We ran r²SCAN+rVV10 on the reaction Zr(NMe2)4 → Zr(NMe2)3* + NMe2* (dissociative adsorption) on bare wurtzite ZnO(10-10) (1.34 nm² cell) (remark: crowded by its periodic images; the saddle covers only a later part of the step) and found that its q_B(reacting Zn, TS) is 1.22 e, its q_B(reacting O, TS) is -1.30 e, its q_B(reacting Zr, TS) is 2.46 e and its q_B(reacting N, TS) is -1.18 e.